OsAs2 (Pnnm), on the lattice of FeAs2 by B3LYP => calculated minimum direct band gap 2.120 eV